Computed values

compound  symmetry  case  functional  remark  result
barium zincate (BaZnO$_{2}$)  #152  -3% [1-100] uniaxial strain  PBEsol  -  lowest zone-center optical phonon frequency (negative if imaginary) 68.22 1/cm
Ba2PtZnN  P4/mmm  -  LDA  -  lowest zone-center optical phonon frequency (negative if imaginary) 43.25 1/cm
molybdenum monoarsenide (MoAs)  #187  keeping the MoP lattice  r²SCAN  -  lowest zone-center optical phonon frequency (negative if imaginary) 339.4 1/cm
La2SbTe  R-3m  -  r²SCAN  -  lowest zone-center optical phonon frequency (negative if imaginary) 94.35 1/cm; phonon-limited basal-plane resistivity at 300 K 22.09 μΩ·cm; phonon-induced electrical resistivity in the c direction at 300 K 22.21 μΩ·cm; electron-phonon coupling constant λ 0.237; 300 K electron mean free path 9.817 nm
TaMo2SiC4  P3m1  -  HSE12  -  lowest zone-center optical phonon frequency (negative if imaginary) 96.43 1/cm
Nb$_{10}$MnRe  #139  -  MACE-MPA-0 (machine-learned potential)  -  lowest zone-center optical phonon frequency (negative if imaginary) 75.08 1/cm
La$_{3}$LuLi$_{4}$O$_{4}$  #107  -  PBEsol  -  lowest zone-center optical phonon frequency (negative if imaginary) -66.48 1/cm
MoPt2-type VPt$_{2}$  -  -  PBEsol  -  lowest zone-center optical phonon frequency (negative if imaginary) 109.9 1/cm
ordered InAs$_{0.75}$Sb$_{0.25}$  #38  -  r²SCAN  metallic, and in good metals electrons carry most of the heat; the lattice part leaves out scattering by electrons, so may be too high  lowest zone-center optical phonon frequency (negative if imaginary) 36.55 1/cm; average lattice thermal conductivity at 300 K 13.50 W/(m K); average lattice thermal conductivity of the isotopically pure crystal at 300 K 13.54 W/(m K)
indium monosulfide (InS)  #42  -  SevenNet-l3i5+D3(BJ) (machine-learned potential)  -  lowest zone-center optical phonon frequency (negative if imaginary) 29.71 1/cm
TaNi  #123  keeping the TaPt lattice  HSE06  -  lowest zone-center optical phonon frequency (negative if imaginary) 132.0 1/cm
LuRhAu$_{2}$  #123  -  PBEsol  -  lowest zone-center optical phonon frequency (negative if imaginary) 99.52 1/cm